Simulation summary

crystal; symmetry; system; functional; remark; result
Ge3C; P3m1, No. 156; -; vdW-DF-C09; -; "DOS within ~0.2 eV of EF 0.187 states/eV per atom; mean Fermi velocity ⟨vF⟩ 4.363 10⁵ m/s; Voigt–Reuss–Hill shear modulus 47.96 GPa; Young's modulus (Voigt–Reuss–Hill average) 121.2 GPa; elastic constant C11 135.6 GPa; elastic constant C12 59.02 GPa"
BaCaTi2O6; P4mm, No. 99; -; DFT-PBEsol; -; calculated minimum direct band gap 2.272 eV
MnGa2Se4; I-42m, No. 121; -; DFT-PBE; -; ΔHf -0.56 eV/atom
B3PAsSb; Cm, No. 8; -; DFT-PBEsol; -; ΔHf 0.02 eV/atom
Sc4GeO8; C2/m, No. 12; -; MACE-MPA-0 (machine-learned potential); -; bulk elastic modulus 116 GPa
CsLiCoF4; P4/mmm, No. 123; -; DFT-PBE; not the ground state; volume per atom 17.0 Å^3/atom
Fe3CoPt2; P3m1; -; BLYP; -; net magnetic moment μ 1.72 μB per atom
LiGaAsCl; I2_12_12_1, No. 24; -1% isotropic strain within the (010) plane; RPBE; -; volume per atom 25.2 Å^3/atom
AgInAsCl; R3m, No. 160; -; DFT-PBEsol; -; "ρ_calc 5.060 g/cm³; mean NN distance 2.540 Å; lattice parameter a 4.263 Å; lattice parameter c 20.84 Å; average nearest-neighbor distance at the 4-coordinate Ag site 2.638 Å"
NaFeF3; Cmcm; +1.5% biaxial strain in the (010) plane, other dimensions held; DFT-PBE; -; calculated bandgap 0.20 eV
GeGa4Te7; P-3m1, No. 164; under uniaxial strain of -3% in the [1-100] direction; DFT (LDA); -; calculated bandgap 0.00 eV
Pb2Zn2SeSTe2; P3m1, No. 156; -; rSCAN; doubtful: the cell isn't fully relaxed; hole effective mass (harmonic mean over directions) 0.518 m_0